Simulation summary

La2InGa (space group P4/mmm)
functional: PET-OMat-S (machine-learned potential)
ΔEf: -0.54 eV per atom